compound & case & functional & remark & result \\
\hline
bare amorphous HfO2 surface & reaction Mo(CO)6 → MoC6O6* (in which its C bonds to the surface's O), supercell area of 1.19 nm² & HSE06-D3(BJ)//r2SCAN+rVV10 & not checked against measurements; one patch of a glass that a learned potential made & adsorbed-product state energy with respect to the isolated reactants -1.46 eV \\
clean TiN(100) & reaction Y(MeCp)3 → C18H20Y* + H* (by C-H scission, on the surface's metal atoms; Y(MeCp)3 = tris(methylcyclopentadienyl)yttrium) at a full inhibitor layer of aniline (bound by aniline → C6H6N* + ½ H2; 4.5 per nm²), less one molecule per cell,, supercell area of 1.78 nm² & rev-vdW-DF2//r2SCAN+rVV10 & not checked against measurements; other bonds change too & adsorbed-product state energy with respect to the isolated reactants 1.10 eV \\
Si(100)-(2×1), with one H on each dimer atom, carrying the product of Mo(MeCp)(CO)2(NO) → Mo(MeCp)(CO)(NO)* + CO & reaction MoH(MeCp)(CO)(NO)* + H2 → MoH2(CO)(NO)* + MeCpH, supercell area of 1.18 nm² & r2SCAN+rVV10 & not checked against measurements; other bonds change too & adsorbed-product state energy with respect to the isolated reactants 1.34 eV; desorption energy of the gaseous by-product 1.84 eV \\
methylated amorphous SiO2 with 2.8 Si-CH3/nm² and 1.4 OH/nm² (model of SiOCH) & reaction O-[C3H9Si]* + Cu(hfac)2 → O-Cu(hfac)* + [C3H9Si]hfac (Cu(hfac)2 = bis(hexafluoroacetylacetonato)copper) at a full inhibitor layer of (dimethylamino)trimethylsilane (bound by SiMe3(NMe2) + H* → SiC3H9* + C2H7N; 0.7 per nm²), supercell area of 1.45 nm² & HSE06-D3(BJ)//r2SCAN+rVV10 & not checked against measurements; one patch of a glass that a learned potential made; the slab may have a lower form & adsorbed-product state energy with respect to the isolated reactants 0.32 eV; ΔE_rxn (separated reactants → separated products) 1.32 eV \\
wurtzite ZnO(0001) surface hydroxylated with 5.6 OH/nm² at bridging sites & reaction MoO2Cl2 → MoO2Cl* + Cl* at a full inhibitor layer of (dimethylamino)trimethylsilane (bound by SiMe3(NMe2) + H* → SiC3H9* + C2H7N; 2.8 per nm²), supercell area of 1.44 nm² & r2SCAN+rVV10 & not checked against measurements; a product has no bond to the surface, and might desorb; a surface atom is drawn up, over an unknown barrier; the polar slab has an unscreened field & adsorbed-product state energy with respect to the isolated reactants -0.72 eV \\
clean Pt(111) & reaction MoCl5 → MoCl4* + Cl* at a full inhibitor layer of butanethiol (bound by BuSH → C4H9S* + ½ H2; 5.4 per nm²), supercell area of 1.67 nm² & r2SCAN+rVV10 & not checked against measurements; the inhibitors move aside, over an unknown barrier & adsorbed-product state energy with respect to the isolated reactants 0.32 eV \\
clean Ru(0001) & reaction C8H10N* + H2O → PhNMe2 + OH* at a full inhibitor layer of N,N-dimethylaniline (bound by PhNMe2 → C8H10N* + ½ H2; 1.9 per nm²), supercell area of 1.57 nm² & optB88-vdW//r2SCAN+rVV10 & r2SCAN+rVV10 missed its lab check on layers' densities and losses & adsorbed-product state energy with respect to the isolated reactants -0.59 eV; ΔE_rxn (separated reactants → separated products) 1.01 eV; desorption energy of the gaseous by-product 1.60 eV \\
amorphous MoO3, OH coverage 4.1 nm⁻² (native MoOx model) & reaction Ru(EtCp)2 → C14H17Ru* + H* (by C-H scission, and then H2O leaves to the gas; Ru(EtCp)2 = bis(ethylcyclopentadienyl)ruthenium) at a full inhibitor layer of 3-hexyne (bound by hexyne + H* → C6H11*; 2.7 per nm²), less one molecule per cell,, supercell area of 1.46 nm² & optB88-vdW//r2SCAN+rVV10 & not checked against measurements; one patch of a glass that a learned potential made & adsorbed-product state energy with respect to the isolated reactants -0.45 eV; ΔE_rxn (separated reactants → separated products) 0.41 eV \\
clean Co(0001) & reaction C6H17N2Si* → CH2* + C5H15N2Si* at a full inhibitor layer of bis(dimethylamino)dimethylsilane (bound by SiMe2(NMe2)2 → SiC6H17N2* + ½ H2; 0.7 per nm²), supercell area of 1.47 nm² & RPBE//r2SCAN+rVV10 & r2SCAN+rVV10 missed its lab check on layers' densities and losses; the products may lie far above their lowest places & E_rxn, adsorbed final state 0.06 eV \\
wurtzite-structure (B4) CoO(0001) with 5.7 bridging OH per nm², standing in for the native oxide of cobalt & reaction Ru(PhEt)(Et-chd) → C16H21Ru* + H* (by C-H scission, and then H2O leaves to the gas, taking the surface's OH with it; Ru(PhEt)(Et-chd) = (1-ethyl-1,4-cyclohexadiene)(ethylbenzene)ruthenium), supercell area of 1.40 nm² & rev-vdW-DF2//r2SCAN+rVV10 & not checked against measurements; this method nearly closes the oxide's gap & adsorbed-product state energy with respect to the isolated reactants -0.24 eV; ΔE_rxn (separated reactants → separated products) 0.62 eV; desorption energy of the gaseous by-product 0.87 eV \\
clean Mo(110) & reaction MoO2Cl2 → MoO2Cl* + Cl* at a full inhibitor layer of butyltrihydroxysilane (bound by Si(nBu)(OH)3 → SiC4H11O3* + ½ H2; 5.2 per nm²), supercell area of 1.54 nm² & rev-vdW-DF2//r2SCAN+rVV10 & not checked against measurements; includes a rearrangement of the surface; the inhibitors move aside, over an unknown barrier; the reference layer relaxed to a lower form & adsorbed-product state energy with respect to the isolated reactants 0.93 eV \\
amorphous Ta2O5 with 4.7×10¹⁴ OH/cm² & reaction O-H* + MoCp2H2 → O-MoH2(C5H5)* + CpH (MoCp2H2 = bis(cyclopentadienyl)dihydridomolybdenum), supercell area of 1.27 nm² & HSE06-D3(BJ)//r2SCAN+rVV10 & not checked against measurements; one patch of a glass that a learned potential made; the slab has a lower form & adsorbed-product state energy with respect to the isolated reactants -0.23 eV; ΔE_rxn (separated reactants → separated products) 1.03 eV; E(separated products) − E(separated reactants), with the surface annealed 0.93 eV; desorption energy of the gaseous by-product 1.26 eV \\
unpassivated (111)-oriented CoSi2 with a terminal Si-Co-Si trilayer & reaction C4H9S* → C4H8 + SH* at a full inhibitor layer of butanethiol (bound by BuSH → C4H9S* + H*; 3.6 per nm²), supercell area of 1.10 nm² & r2SCAN+rVV10 & this method missed its lab check on layers' densities and losses & E_rxn, adsorbed final state 0.28 eV; energy of reaction to the separated products 1.40 eV; desorption energy of the gaseous by-product 1.12 eV \\
hydroxylated monoclinic ZrO2(-111), with 4.5 bridging OH per nm², carrying the product of O-H* + Ru(EtCp)(NC4H4) → O-Ru(EtCp)* + pyrrole & reaction Ru(EtCp)* + H2 → RuH* + EtCpH, supercell area of 1.33 nm² & optB88-vdW//r2SCAN+rVV10 & not checked against measurements; the precursor's own reaction is doubtful & ΔE_rxn (separated reactants → separated products) 3.06 eV \\
bare W(110) & reaction AlCl3 → AlCl2* + Cl* at a full inhibitor layer of butanethiol (bound by BuSH → C4H9S* + ½ H2; 6.1 per nm²), 1.48 nm² cell & rev-vdW-DF2//r2SCAN+rVV10 & not checked against measurements; the inhibitors move aside, over an unknown barrier & adsorbed-product state energy with respect to the isolated reactants 0.43 eV \\
amorphous Al2O3 with 7.2 OH per nm² & reaction [C6H6N]* + GaCl3 → Cl* + [C6H6N]GaCl2 at a full inhibitor layer of aniline (bound by aniline + OH* → C6H6N* + H2O; 4.5 per nm²), 1.11 nm² cell & HSE06-D3(BJ)//r2SCAN+rVV10 & not checked against measurements; one patch of a glass that a learned potential made; the slab has a lower form & ΔE_rxn (separated reactants → separated products) 0.27 eV \\
Ru(0001) surface covered by disordered RuO2 with 3.8 OH/nm² (Ru native-oxide model) & reaction O-H* + Hf(NMe2)4 → O-Hf(NMe2)3* + HNMe2 (Hf(NMe2)4 = tetrakis(dimethylamido)hafnium) at a full inhibitor layer of 3-hexyne (bound by hexyne → C6H10*; 0.6 per nm²), supercell area of 1.57 nm² & r2SCAN+rVV10 & not checked against measurements; one patch of a glass that a learned potential made & adsorbed-product state energy with respect to the isolated reactants -3.52 eV \\
clean c-TaN(100), distorted & reaction SiMe2(NMe2)2 → SiMe2(NMe2)* + NMe2* (SiMe2(NMe2)2 = bis(dimethylamino)dimethylsilane), supercell area of 1.54 nm² & rev-vdW-DF2//r2SCAN+rVV10 & not checked against measurements; a structure isn't fully relaxed; its electronic state is in doubt; the ideal slab's distortion is peculiar to this cell & adsorbed-product state energy with respect to the isolated reactants -1.97 eV \\
amorphous Si3N4 with 4.3 NH2 and 4.3 NH per 100 Å² of surface & reaction [C8H17O3P]H* + Ru(EtCp)2 → [C8H17O3P]Ru(EtCp)* + EtCpH (Ru(EtCp)2 = bis(ethylcyclopentadienyl)ruthenium) at a full inhibitor layer of octylphosphonic acid (bound by OctPO3H2 + NH2* → PC8H18O3* + NH3; 4.3 per nm²), less one molecule per cell,, supercell area of 1.16 nm² & rev-vdW-DF2//r2SCAN+rVV10 & not checked against measurements; its edge-sharing tetrahedra may be unusually reactive; one patch of a glass that a learned potential made; the reference layer relaxed to a lower form; the slab has a lower form & adsorbed-product state energy with respect to the isolated reactants 1.19 eV \\
clean Cu(111) & reaction Ta(NtBu)(NMe2)3 → Ta(NtBu)(NMe2)2* + NMe2* (Ta(NtBu)(NMe2)3 = (tert-butylimido)tris(dimethylamido)tantalum), supercell area of 1.48 nm² & rev-vdW-DF2//r2SCAN+rVV10 & not checked against measurements & annealed-surface reaction energy, separated reactants to adsorbed products -1.30 eV \\